With GGA-PBEsol, we obtain for NiPdSi2 [P21] (+3% biaxial strain in the (100) plane) a density of states within about 0.2 eV of the Fermi level of 0.251 states/eV per atom, an energy relative to the unstrained cell of 9.910 meV/atom and a mean in-plane stress, positive in tension of 3.348 GPa.